Calculated properties

When Y2CuAl3 in Cm is calculated with HSE06, the calculated band gap is 0.00 eV.
When CsAuH2 in R-3m is calculated with DSH, the calculated band gap is 5.82 eV.
We ran r²SCAN on TaHfSi2P2 in P4mm (lattice parameters set to TaNbSi2P2 values) and found that its calculated band gap is 0.00 eV.
When Sc5FeS6 in P-31m is calculated with PBEsol+DMFT (remark: not the ground state), the calculated band gap is 0.00 eV.
We ran LDA (VWN) on CrMoNi8 in P4/m and found that its calculated band gap is 0.00 eV.
We ran HSE06 on TiSiO4 in Pnc2 and found that its calculated band gap is 3.95 eV.
We ran r2SCAN+rVV10 on Ti2Ru4AgAl3 in P4mm and found that its calculated band gap is 0.00 eV.
Experimentally, W (Im-3m) has a band gap of 0 eV (a metal, no gap). We ran mBEEF on W in P6/mmm and found that its calculated band gap is 0.00 eV.
When ordered In1.5Ga0.5BAs3 in P3m1 is calculated with AM05, the calculated band gap is 0.00 eV.
We ran DSH on CsNa2CuO2 in I4/mmm and found that its calculated band gap is 5.20 eV.
When ScCuO2 (phase not stated) is measured, the optical gap is 3.3 eV. When 2H-ScCuO2 in P63/mmc is calculated with sX-LDA, the calculated band gap is 4.16 eV.
We ran HSE06 on ordered RbIn0.5Al0.5S2 in P2/m and found that its calculated band gap is 2.73 eV.
When CaIn2Ge2 in C2/m is calculated with HSE06, the calculated band gap is 0.00 eV.
We ran LDA on Hf3MoC2Si2 in P3m1 and found that its calculated band gap is 0.00 eV.
We ran HSE06 on Na2MgZrSe4 in P2/m (+1% biaxial strain in the (010) plane) and found that its calculated band gap is 1.46 eV.
We ran optB88-vdW on Ag4CuGaAs in P4/mmm (on the lattice of Pd4CuGaAs) and found that its calculated band gap is 0.00 eV.